B2 cobalt monosilicide, neutral V_{Si}, in the silicon-rich limit by r2SCAN -> formation energy before relaxation -0.62 eV, change in net magnetic moment -0.9 μ_B